Simulation summary

We ran PBEsol on HSE06 geometries on the Zr–vacancy complex (Zr(Al)–V(N)) in 2H-AlN (charge +1, spin 1/2, about Cs symmetry, nucleus: Al with 4 N at 1.88 to 1.96 Å, 4.75 Å from the atom with the most spin) (remark: the isotropic part lacks core polarization) and found that its isotropic component of the aluminum-27 hyperfine interaction is 7.47 MHz and its ²⁷Al dipolar hyperfine coupling b (A_∥ = a_iso + 2b) is 0.93 MHz.

We ran HSE on interstitial Ru in α-Al2O3 in R-3c (charge -1, spin 1/2, about C1 symmetry, nucleus: Al with 6 O at 1.80 to 1.99 Å, 4.55 Å from the atom with the most spin) (remark: this charge is never the stable one; the isotropic part lacks core polarization) and found that its isotropic component of the aluminum-27 hyperfine interaction is 32.9 MHz and its ²⁷Al dipolar hyperfine coupling b (A_∥ = a_iso + 2b) is 1.77 MHz.